Calculated properties

We ran PBEsol on trigonal Ga2PAs (11-20) in P3m1, #156 (5.9 Å thick film) and found that its E_vac − E_VBM is 5.5 eV.
When the (11-20) surface of InGaAsSb in R3m (4.4 Å film) is calculated with PBE, the E_vac − E_VBM is 5.0 eV.
When a two-dimensional crystal of monoclinic SnZrS4 in P2/m, #10 (4-layer slab) is calculated with HSE06, the E_vac − E_VBM is 7.0 eV.
We ran PBE0@PBE on zinc-blende AlAs (110) in F-43m, #216 (8.1 Å thick film) and found that its E_vac − E_VBM is 6.1 eV. As measured, AlAs (F-43m) has an ionisation energy of 6 eV.
We ran SCAN on trigonal AlGa2PAs2 (11-20) in P3m1, #156 (10.0 Å thick film) and found that its E_vac − E_VBM is 5.4 eV.
When the (010) surface of M'-YTaO4 in P2/c (5.4 Å film) is calculated with PBEsol, the E_vac − E_VBM is 7.7 eV.
We ran PBE+D4 on rhombohedral Al2In3NAs4 (010) in R3m, #160 (4.0 Å thick film) and found that its E_vac − E_VBM is 5.4 eV.
We ran HSE06 on monoclinic CoLiF4 (010) in P21/c, #14 (9.6 Å thick film) (remark: not the ground state) and found that its E_vac − E_VBM is 10.3 eV.
When the (11-20) surface of Ge2Sn in P-3m1 (8.6 Å film, hydrogen-capped) is calculated with r2SCAN, the E_vac − E_VBM is 4.6 eV.
When a two-dimensional crystal of Bi4TeS5 is calculated with PBE0@PBE, the E_vac − E_VBM is 7.0 eV.
We ran LDA on tetragonal scheelite VBiO4 (001) (11.6 Å thick film) and found that its E_vac − E_VBM is 7.5 eV.
When monoclinic SnCdO3 (100) in C2/m, #12 (17.4 Å thick film) is calculated with optB88-vdW, the E_vac − E_VBM is 6.9 eV.
We ran PBE+D3(BJ) on a two-dimensional crystal of tetragonal SiV2MoO10 in P-4, #81 (2-layer slab) and found that its E_vac − E_VBM is 8.3 eV.
When monoclinic GaIn3Te2Se2 (100) in C2, #5 (4.1 Å thick film) is calculated with HSE06 (remark: doubtful: the cells may differ in a second way, such as a distortion that only some of them made, so their differences needn't come from the stated change), the E_vac − E_VBM is 5.7 eV.
We ran r2SCAN+rVV10 on a two-dimensional crystal of alpha-SnO in P4/nmm, #129 (2-layer slab) and found that its E_vac − E_VBM is 4.7 eV. Experiment gives SnO (P4/nmm) an ionisation energy of 4.65 eV (film, p-type, measured in air, photoelectron spectroscopy in air).
When a thin (110)-oriented layer of InScN2 (~9 Å thick ({100} of the parent cubic lattice), outermost Sc replaced by Al) is calculated with PBEsol, the E_vac − E_VBM is 4.4 eV.
When monoclinic ZrO2 (010) (5.2 Å thick film) is calculated with revPBE, the E_vac − E_VBM is 3.8 eV.
When rock-salt PbTe (110) in Fm-3m, #225 (9.2 Å thick film) is calculated with vdW-DF2, the E_vac − E_VBM is 4.8 eV. Measurements on PbTe (Fm-3m) find an ionisation energy of 5 eV (photoemission threshold).
When B3 ZnO (110) (9.7 Å thick film) is calculated with r2SCAN, the E_vac − E_VBM is 6.2 eV. Experiment gives ZnO (P63mc) an ionisation energy of 7.3 eV (n-type, photoelectric emission).
When a sheet of Bi2Se3 is calculated with PBE+D4, the E_vac − E_VBM is 5.9 eV.
When a sheet of ZnPS3 in C2/m (1 layer) is calculated with HSE06@PBE, the E_vac − E_VBM is 6.7 eV.
When a two-dimensional crystal of monoclinic PtSnTiSe6 in Cm, #8 (3-layer slab) is calculated with LDA, the E_vac − E_VBM is 5.6 eV.
When trigonal Cd2SeTe (11-20) in P3m1, #156 (6.7 Å thick film) is calculated with PBE, the E_vac − E_VBM is 5.4 eV.
When monoclinic AlGaN2 (010) in Cm, #8 (7.9 Å thick film) is calculated with PBE+D3(BJ), the E_vac − E_VBM is 5.7 eV.